Calculated properties

Compound, System, Functional, Remark, Result
gaseous SeH(NEtMe), name: (ethylmethylamido)hydridoselenium, binary-encounter-Bethe (BEB) theory on Hartree-Fock orbitals with an ωB97M-V threshold, not checked against measurements, total electron-impact ionization cross section at 10 eV 0.277 Å²; total electron-impact ionization cross section at 12 eV 0.950 Å²; total electron-impact ionization cross section at 15 eV 2.40 Å²; total electron-impact ionization cross section at 20 eV 5.57 Å²; total electron-impact ionization cross section at 30 eV 10.2 Å²; total electron-impact ionization cross section at 50 eV 13.9 Å²
"4H-SiC(0001), with one OH on each top Si atom", "reaction O-H* + SiMe3(NMe2) → O-SiMe3* + HNMe2 (first ligand exchange), 0.98 nm² cell", ωB97M-V//r2SCAN+rVV10, not checked against measurements; on the hexagonally stacked one of this polytype's two terraces, "adsorption energy before reaction (negative if bound) -0.65 eV; reaction energy (from the separated reactants to the separated products) -0.51 eV; reaction energy (from the separated reactants to the adsorbed products, before desorption) -1.12 eV; desorption energy of the gaseous product 0.61 eV"